Task: estimate the the study of doping limits (r2SCAN+rVV10, against HSE06's band edges) result for K3AgSn3Se8 (space group P4/nbm, no. 125).
Answer: n-type doping limit below the conduction band minimum 0.455 eV and p-type doping limit above the VBM 0.33 eV

Task: estimate the r2SCAN+rVV10 result for the (010) surface of Rb2InGe4As7 (space group Pmn21) (remark: perhaps lowered by a distortion).
Answer: E_surf 0.35 J m⁻²

Task: estimate the r2SCAN+rVV10 result for a neutral Mg vacancy (V(Mg)) in Cs6MgTe4 (space group P63mc, no. 186).
Answer: M_tot(with vacancy) − M_tot(pristine) 0.00 μ_B

Q: What does r2SCAN+rVV10 give for Cu2MnTe2 (space group F-43m, no. 216)?
A: The shear modulus is 22 GPa and the modulus of elasticity in tension is 60 GPa.